Calculated properties

| formula | space group | system | method | remark | result |
|---|---|---|---|---|---|
| MoVAuC2 | Pnnm, orthorhombic | - | DFT-PBE | - | lattice parameter a 7.535 Å; unit-cell edge length b 10.84 Å; c-axis length 2.847 Å |
| NbHfSe4 | P2/m, monoclinic | at p = 1 GPa | r²SCAN+D3(BJ) | - | theoretical bandgap 0.00 eV |
| ordered AsSbS1.5Te1.5 | C2/m, monoclinic | - | PBE+D3(BJ) | - | VRH shear modulus G 25.92 GPa; VRH-averaged elastic modulus E 63.29 GPa |
| Ti8CN7 | Cmmm | - | GFN1-xTB (tight binding) | - | V/N 9.3 Å^3/atom |
| TiMoHfO6 | Imm2, orthorhombic | - | DFT-PBE | - | density ρ 7.569 g/cm³; average nearest-neighbor distance ⟨d_NN⟩ 2.121 Å; lattice parameter a 3.513 Å; unit-cell edge length b 4.965 Å; c-axis length 10.52 Å; ⟨d⟩ from the Mo site to its 8 NNs 2.141 Å |
| SnGe13 | Cm, monoclinic | ε_biax = -3% in the (010) plane | PBE0 | - | theoretical bandgap 0.00 eV |
| BiSnCuCo | P3m1, trigonal | - | PET-OMat-S (machine-learned potential) | - | formation enthalpy 0.08 eV atom⁻¹ |
| Au2CuSn3 | C2/m | - | PET-MAD-S 1.6 (machine-learned potential) | - | VRH shear modulus G 24.91 GPa; VRH-averaged elastic modulus E 67.77 GPa |
| Zn3CuO4 | C2/m, monoclinic | ε_biax = -0.5% in the (001) plane | hybrid DFT (HSE06) | - | largest local spin magnetic moment μ_spin 0.733 μB |
| ordered Cd0.5Hg0.5Te | P-4m2, tetragonal | ε_biax = +2% in the (100) plane, all other strains zero | DFT-PBEsol | without LO-TO splitting | maximum zone-center phonon frequency (no LO-TO splitting) 136 1/cm |
| Lu2BiLaO6 | P-3m1, trigonal | - | DFT-PBE | without LO-TO splitting | maximum zone-center phonon frequency (no LO-TO splitting) 567 1/cm |
| MnFe2O5 | Cmcm, orthorhombic | - | PBE+U | - | lattice parameter a 3.815 Å; unit-cell edge length b 9.892 Å; c-axis length 9.784 Å |
| ordered Sn0.5Ge0.25Si0.25 | Pmm2, orthorhombic | under uniaxial strain of -0.5% in the [001] direction | DFT-PBE | - | theoretical bandgap 0.00 eV |
| ordered Ge1.5Si1.5N4 | Imm2, orthorhombic | ε_biax = +0.75% in the (100) plane | DFT-PBE | - | hole eff. mass (directional harmonic avg.) 0.773 m0; total energy per atom referenced to zero strain 1.944 meV atom⁻¹; average in-plane stress (tensile positive) 4.589 GPa |
| La | Im-3m, cubic | at p = 1 GPa | SCAN | - | DOS near E_F (about ±0.2 eV) 2.673 states/eV per atom; mean Fermi velocity ⟨v_F⟩ 3.089 10⁵ m/s |
| HCoSe2 | Cmcm, orthorhombic | - | DFT-PBEsol | - | V/N 16.1 Å^3/atom |